We ran DFT-PBEsol on the band of the Si-O stretch of OH bonded to Si (one mode per cell) at the reacting site after the step O-H* + Ru(EtCp)(dmpd) → O-Ru(EtCp)* + Hdmpd (dmpd = 2,4-dimethylpentadienyl) on OH-terminated α-cristobalite SiO₂(101) with 4.9 single Si-OH groups per nm² (1.6 nm² supercell) (remark: the product may have lower forms) and found that its ⟨d⟩ of the stretching bonds is 1.639 Å.
When the band of the N-H stretch of weakly hydrogen-bonded NH bonded to Hf and Si (one mode per cell) at the reacting site before the step N-Hf(NH2)(NEtMe)2* + NH3 → N-Hf(NH2)2(NEtMe)* + HNEtMe (earlier: Hf(NEtMe)4 binds at N-H and loses NEtMe as HNEtMe, then NH3 replaces the grafted group's NEtMe with NH2, releasing HNEtMe) on NH₂/NH-terminated β-Si₃N₄(0001) (6.0 NH₂ nm⁻², 6.0 NH nm⁻²) (1.5 nm² supercell) is calculated with DFT-PBEsol, the ⟨d⟩ of the stretching bonds is 1.025 Å.
We ran r2SCAN+rVV10 on the band of the symmetric Ge-H stretch of GeH3 bonded to Ge (one mode per cell) at the reacting site after the step Ge2H6(g) → Ge2H5* + H* (at two bonded surface atoms (bare Si and bare Si)) on otherwise H-terminated Si(110) (1.3 nm² supercell) (remark: the product may have lower forms) and found that its ⟨d⟩ of the stretching bonds is 1.529 Å and its longitudinal Cartesian force constant between the bonded atoms is 15.8 eV/Å².
We ran DFT-PBEsol on the band of the antisymmetric C-H stretch of CH3 bonded to three Mo (one mode per cell) at the reacting site before the step Me* → CH2* + H* (earlier: Me is adsorbed alone) on Mo(110) with no preadsorbed species (1.1 nm² supercell) and found that its ⟨d⟩ of the stretching bonds is 1.137 Å.